Calculated properties

- trigonal LaScAl2O6 [P-3m1], +1% [11-20] uniaxial strain: r2SCAN photon energy at which the absorption coefficient reaches 10 μm⁻¹ 5.058 eV, reflectance at 589 nm 11.26 %, refractive index at a wavelength of 589 nm 2.010, extinction coefficient at 589 nm 0.000, refractive index at a wavelength of 193 nm 2.242, extinction coefficient at 193 nm 0.547
- CdZn2STe2 [C222], +2% biaxial strain in the (001) plane, other dimensions held: HSE12 calculated direct band gap 1.025 eV
- cubic Ta3NbFe4Co4Ga4 [P-43m], (111) biaxial strain, ε = +1.5%: PBEsol electronic density of states near the Fermi level (within about 0.4 eV) 0.623 states/eV per atom, spin polarization ratio near the Fermi energy 49.80 %, maximum spin magnetic moment on a single atom 0.586 Bohr magnetons, mean biaxial stress (tension positive) 6.228 GPa
- C24H16S2 [P21], at 1 GPa: rVV10 lowest optical phonon frequency at Γ (imaginary shown as negative) -99.10 cm^-1
- cubic Cs2RbCoO6 [Fm-3m]: r2SCAN+SOC magnetic moment per atom 0.6 μ_B/atom
- trigonal CsGaCdCl6 [P312]: LDA Hill-averaged shear modulus G_H 7.16 GPa, E_VRH 19.83 GPa, elastic constant C11 40.81 GPa, elastic constant C12 25.98 GPa, elastic constant C13 22.68 GPa
- tetragonal MnAu9Pt2 [P4/mmm]: OFR2 magnetic moment per atom 0.4 μ_B/atom
- hexagonal BaCo2H6 [P6/mmm]: HSE12 maximum spin magnetic moment on a single atom 1.530 Bohr magnetons
- Ti5Ir [C2/m]: PBEsol bulk modulus B_0 146 GPa
- RuTi4Al5 [P4/mmm]: PBEsol cell volume per atom 15 Å3/atom
- tetragonal Sr5Ag [P4/mmm], biaxially strained by +2% in the (100) plane, cell otherwise fixed: HISS electronic density of states near the Fermi level (within about 0.2 eV) 1.009 states/eV per atom, mean biaxial stress (tension positive) 0.632 GPa
- monoclinic C4H7BrClNS2 [Cc], P = 0.5 GPa: HSE06+D3 cell volume per atom 13 Å3/atom
- monoclinic Pb2BiTaO6 [C2/m]: PBEsol density 10.05 g/cm3, average nearest-neighbor distance ⟨d_NN⟩ 2.130 angstrom, lattice constant a 10.08 angstrom, length of lattice vector b 5.872 angstrom, cell parameter along the c axis 6.089 angstrom, conventional unit-cell parameter β 124.4 °
- hexagonal La3MnAlS7 [P6_3], non-spin-polarized: vdW-DF (remark: doubtful: it includes the strain energy of another functional's geometry) energy difference ΔE with respect to the ferromagnetically initialised state 1206 meV per Mn atom
- tetragonal Nb2MoWO10 [P-4m2]: HSE06 (remark: doubtful: it includes the strain energy of another functional's geometry) E_f -2.3 eV per atom
- ilmenite NiTiO3: PBEsol calculated band gap E_g 1.0 eV
- monoclinic Ag2CdSnSTe3 [Cc]: PET-OMat-S (machine-learned potential) E_f -0.3 eV per atom
- orthorhombic Cu2Au3Ge [Cmmm]: HSE06 (remark: doubtful: it relaxed to a cell whose proportions differ from the given one's by over 8%) cell volume per atom 16 Å3/atom
- tetragonal CaPt2AlGa [P4/nmm]: HSE06 (remark: doubtful: it includes the strain energy of another functional's geometry) E_f -1.1 eV per atom
- triclinic C10H7Sb3 [P-1]: HSE06+D3 calculated direct band gap 1.478 eV
- rhombohedral Ta2Au2C [R-3m]: MACE-MPA-0 (machine-learned potential) bulk modulus B_0 149 GPa
- TaVIr2 [I4mm]: SevenNet-l3i5 (machine-learned potential) E_f -0.5 eV per atom
- Nb3Cr [P4/mmm]: optB88-vdW electronic density of states near the Fermi level (within about 0.2 eV) 1.119 states/eV per atom, average Fermi velocity 4.679 10⁵ m/s
- orthorhombic Y4AsSb2Se [Cmmm]: LDA electronic density of states near the Fermi level (within about 0.4 eV) 0.274 states/eV per atom
- tetragonal Y2PdZn [P4/mmm]: PBEsol Debye characteristic temperature from elastic data 273.5 K
- rhombohedral RuCo3Ni [R3m]: PET-OMat-S (machine-learned potential) cell volume per atom 12 Å3/atom
- rhombohedral Nb2Mo3 [R-3m]: PBEsol E_f -0.1 eV per atom
- rhombohedral In3Se3S [R-3m]: r2SCAN E_f -0.6 eV per atom
- monoclinic MgSiAsP [C2], atomic ordering with C2 symmetry: LDA (remark: doubtful: it includes the strain energy of another functional's geometry) E_f -0.4 eV per atom
- Sb2S3, atomically thin sheet, uniaxial strain of +1.6% parallel to the shortest primitive vector: HSE06@PBE calculated direct band gap 2.060 eV
- cubic TiMoMn4 [F-43m], (001) biaxial strain, ε = +1.6%: r2SCAN density 8.134 g/cm3, average nearest-neighbor distance ⟨d_NN⟩ 2.448 angstrom, distance from molybdenum to the closest atom in its first coordination shell 2.726 angstrom, longest center-to-vertex distance in the Mo coordination polyhedron 2.890 angstrom, perpendicular strain ε_⊥ along the (001) normal -2.216 %
- trigonal NbVSi3C5 [P3m1]: PBEsol electronic density of states near the Fermi level (within about 0.2 eV) 0.351 states/eV per atom